Computed values

Calculations on a Σ13(510) grain boundary in Mo with O in hole 1 and C in hole 3 with LDA (SIESTA, unrelaxed, minimal basis) yield a specific resistance γ_R of 0.5989 fΩ m².
Calculations on a Σ3 twist (110) grain boundary in Mo with S in hole 1 and S for its roomy atom with LDA (SIESTA, on a learned potential's structure, single-ζ) yield a specific resistance γ_R of 1.413 fΩ m².
With LDA (CP2K, on a learned potential's structure), we obtain for the Ru (20-23) grain boundary (structure 2) a specific resistance γ_R of 0.7092 fΩ m².
With r²SCAN (our DFT code, on a learned potential's structure), we obtain for the O-decorated Σ17(410) boundary in W (interstitial position 1) a specific resistance γ_R of 1.383 fΩ m².
Calculations on a (10-12) Ru GB with C solute in interstitial void 2 with LDA (SIESTA, unrelaxed, minimal basis) yield a specific resistance γ_R of 0.4873 fΩ m².
Calculations on a Σ11(113) grain boundary in Cu with C in hole 1 and C for its roomy atom and C for its tight atom, in a 3-fold cell with LDA (SIESTA, on a learned potential's structure, single-ζ) yield a specific resistance γ_R of 0.9195 fΩ m².
With LDA (CP2K, unrelaxed, basis: double-ζ polarised), we obtain for Cu Σ3(111) GB (variant 2) + O_i (site 1, 9× cell) a specific resistance γ_R of 0.3063 fΩ m².
With LDA (SIESTA, on a learned potential's structure, single-ζ), we obtain for a Σ5(210) Cu grain boundary with C at interstitial site 2 and O at the loose substitutional site a specific resistance γ_R of 1.047 fΩ m².
With r²SCAN (CP2K, on a learned potential's structure, mesh ang: 40, transmission mesh ang: 200), we obtain for the O-doped Ru (10-11) GB (substitutional, tight site) a specific resistance γ_R of 0.5344 fΩ m².
With LDA (SIESTA, on a learned potential's structure, single-ζ), we obtain for the Cu Σ11(113) GB with S substituted at its most open site a specific resistance γ_R of 1.054 fΩ m².
With LDA (SIESTA, on a learned potential's structure, basis: double-ζ polarised), we obtain for the Σ3(112) grain boundary of iridium with solute B in interstice 1 a specific resistance γ_R of 0.503 fΩ m².
With LDA (SIESTA, on a learned potential's structure, single-ζ), we obtain for the Mo Σ5(310) GB with interstitial S (site 1) and C substituting for Mo at the small-volume site a specific resistance γ_R of 1.561 fΩ m².